| compound | space group | case | method | remark | DOS within ~0.4 eV of EF [states/eV per atom] |
|---|---|---|---|---|---|
| ordered Sn₀.₅Ge₀.₅Se₂ | P3̄m1 | Ga_Ge, 1 out of 4 | PBE+D3(BJ) | doubtful | 0.309 |
| AsB₄N₃ | P3m1 | C_N (site 2 of 3), 16.7% C substitution | DFT-r2SCAN | - | 0.059 |
| CSi₃ | R3m | Sb_C, 1 out of 7 | DFT-PBE | - | 0.192 |
| B₄ReTh | Cmmm | - | SCAN | - | 0.220 |
| CSi | Pm | N_C (site 2 of 6), 1 out of 12 | DFT-PBEsol | - | 0.040 |
| Al₃Cu₂ | R3̄m | Au_Cu, 25% Au substitution | DFT-PBE | - | 0.307 |
| Mg₂PtSi | P6₃/mmc | Fe_Pt, 1 out of 8 | DFT-PBE | - | 0.192 |
| MgNSe₃ | R3̄ | O_N, 25% O substitution | PBE+D3(BJ) | - | 0.209 |